r²SCAN predicts that ScAl$_2$N$_3$ [Pmn2$_1$, No. 31] has a hydrostatic charge constant (d$_h$) of 6.7 pC/N, a minimum principal converse piezoelectric coefficient d with the field along the polar axis of -6.7 pC/N, a maximum shear-mode piezoelectric charge coefficient of 19.9 pC/N and a highest piezoelectric coupling k² for thickness-shear vibration of 19.3 %.

r²SCAN predicts that GaAlO$_3$ [Cc, No. 9] has a hydrostatic charge constant (d$_h$) of 3.3 pC/N, a maximum shear-mode piezoelectric charge coefficient of 15.4 pC/N, a highest piezoelectric coupling k² for thickness-shear vibration of 10.6 % and a clamped-film sensing figure of merit of 11.1 GV/m.